Simulation summary

(11$\bar{2}$0) Ga$_{4}$CdSb$_{4}$S surface (R3m, rhombohedral), 6.4 Å film by MACE-MPA-0+D3(BJ) (machine-learned potential) → surface energy γ 0.61 J m-2
(100) YTe$_{2}$ surface (P4/nmm, tetragonal), 19.7 Å film by r2SCAN meta-GGA → surface energy γ 0.37 J m-2
(110) TaO surface (Pm$\bar{3}$m, cubic), 9.9 Å film by r2SCAN-L (remark: doubtful: it includes the strain energy of another functional's geometry) → surface energy γ 2.81 J m-2
(10$\bar{1}$0) Al$_{3}$Zn$_{2}$NiY$_{3}$ surface (P$\bar{6}$2m, hexagonal), 18.0 Å film by vdW-DF3-opt2 (remark: doubtful: it includes the strain energy of another functional's geometry) → surface energy γ 1.47 J m-2
Hf2Zr2NbN5 (I4mm), (110) surface, 6.7 Å film by r2SCAN+SOC (remark: doubtful: it includes the strain energy of another functional's geometry) → surface energy γ 1.58 J m-2
(110) CuRuMo$_{2}$ surface (P4mm, tetragonal), 9.0 Å film by r2SCAN meta-GGA → surface energy γ 2.13 J m-2
(11$\bar{2}$0) Li$_{2}$HCl surface (R$\bar{3}$m, rhombohedral), 5.0 Å film by DFT (PBEsol) → surface energy γ 0.42 J m-2
(10$\bar{1}$0) Fe$_{3}$RuTa$_{2}$ surface (P6$_{3}$/mmc, hexagonal), 12.4 Å film by MACE-MPA-0 (machine-learned potential) → surface energy γ 2.54 J m-2